DFT results

Task: estimate the GGA-PBEsol result for monoclinic CoNi4Cu (Cm).
Answer: magnetic moment 0.69 μ_B/atom